(1,3-cyclohexadiene)(p-cymene)ruthenium adsorbed on a full inhibitor layer of (dimethylamino)trimethylsilane (bound by SiMe3(NMe2) + H* → SiC3H9* + C2H7N; 0.7 per nm²) on methylated amorphous SiO2 (a model of SiOCH), with 2.8 Si-CH3 and 1.4 OH per nm² (1.45 nm² cell) was studied in rev-vdW-DF2//r2SCAN+rVV10 (remark: not checked against measurements; one patch of a glass that a learned potential made; the slab may have a lower form), where its molecular adsorption energy (negative if bound) equals -0.73 eV. Within rev-vdW-DF2//r2SCAN+rVV10, HfCl4 adsorbed on a full inhibitor layer of acetylacetone (enol) (bound by Hacac + NH2* → C5H7O2* + NH3; 3.4 per nm²), less one molecule per cell, on a-Si3N4 surface bearing 4.3 NH2 groups and 4.3 NH groups per nm² (1.16 nm² cell) (remark: not checked against measurements; one patch of a glass that a learned potential made; the slab has a lower form) is found to have a molecular adsorption energy (negative if bound) of -1.35 eV. Within optB88-vdW//r2SCAN+rVV10, (1-ethyl-1,4-cyclohexadiene)(ethylbenzene)ruthenium adsorbed on a full inhibitor layer of pyridine (bound by pyridine → pyridine*; 2.5 per nm²), less one molecule per cell, on bare ruthenium(0001) (1.57 nm² cell) (remark: not checked against measurements) is found to have a molecular adsorption energy (negative if bound) of -1.37 eV. Bis(cyclopentadienyl)dimethylhafnium adsorbed on a full inhibitor layer of (dimethylamino)trimethylsilane (bound by SiMe3(NMe2) + H* → SiC3H9* + C2H7N; 2.5 per nm²) on amorphous HfO2 surface with an OH density of 6.7 nm⁻² (1.19 nm² cell) was studied in ωB97M-V//r2SCAN+rVV10 (remark: not checked against measurements; one patch of a glass that a learned potential made), where its molecular adsorption energy (negative if bound) equals -0.89 eV. H2O adsorbed on a full inhibitor layer of ethanol (bound by EtOH → C2H5O* + ½ H2; 5.9 per nm²) on bare Mo(110) (1.54 nm² cell) was studied in rev-vdW-DF2//r2SCAN+rVV10 (remark: r2SCAN+rVV10 missed its lab check on layers' densities and losses; includes a rearrangement of the surface; the reference surface relaxed to a lower form), where its molecular adsorption energy (negative if bound) equals -0.47 eV. Within r2SCAN+rVV10, trichloro(cyclopentadienyl)hafnium adsorbed on a full inhibitor layer of acetylacetone (enol) (bound by Hacac → C5H7O2* + ½ H2; 2.7 per nm²) on bare copper(111) (1.48 nm² cell) (remark: not checked against measurements; it binds more strongly between the inhibitors; the inhibitors move aside, over an unknown barrier) is found to have a molecular adsorption energy (negative if bound) of -0.93 eV. Within rev-vdW-DF2//r2SCAN+rVV10, tricarbonyl(trimethylenemethane)ruthenium adsorbed on a full inhibitor layer of butylphosphonic acid (bound by BuPO3H2 → PC4H10O3* + ½ H2; 5.4 per nm²) on bare tungsten(110) (1.48 nm² cell) (remark: not checked against measurements) is found to have a molecular adsorption energy (negative if bound) of -0.36 eV. MoCl5 adsorbed on a full inhibitor layer of iodoethane (bound by EtI + H* → C2H5* + HI; 4.5 per nm²) on amorphous Al2O3 surface with an OH density of 7.2 nm⁻² (1.11 nm² cell) was studied in rev-vdW-DF2//r2SCAN+rVV10 (remark: not checked against measurements; one patch of a glass that a learned potential made; the slab has a lower form), where its molecular adsorption energy (negative if bound) equals -1.10 eV. Within optB88-vdW//r2SCAN+rVV10, acetic acid adsorbed on clean (100) surface of TiN (1.16 nm² cell) (remark: not checked against measurements; its electronic state is in doubt) is found to have a molecular adsorption energy (negative if bound) of -1.12 eV.